## BiLiO₂ [Ibam, No. 72]
HSE06 results
calculated band gap: 3.2 eV

## lithium hexafluorozirconate [P3̄1m, No. 162], gap: HSE06, wavelength: 410, thickness: 500
r2SCAN with independent particles and HSE06's gap, at 410 nm results
index of refraction n for 410 nm light: 1.52
Δn at 410 nm: 0.008

## La5Pt2 [C2/c]
PBEsol results
volume per atom: 30 Å^3/atom

## gold(I) chloride [I4₁/amd, No. 141]
HSE06 with spin-orbit coupling results
difference between the direct and fundamental band gaps (HSE06+SOC): 0.00 eV
HSE06 band gap reduction due to spin-orbit coupling: 0.36 eV

## HgBa₂As₂ [Cmc2₁, No. 36]
r2SCAN+rVV10 results
mass density: 6.45 g/cc
energy relative to the most stable decomposition products: -29 meV atom⁻¹
atomization energy per atom: 3.36 eV atom⁻¹

## CuWO₆As [Pnma, No. 62]
r²SCAN results
energy relative to the most stable decomposition products: 58 meV atom⁻¹

## NbRbO₂Br₂ [Amm2, No. 38]
r²SCAN results
mass density: 4.26 g/cc
atomization energy per atom: 4.75 eV atom⁻¹

## Pd₂Te₂I [P3̄m1, No. 164]
r2SCAN+rVV10 results
volume per atom: 26 Å^3/atom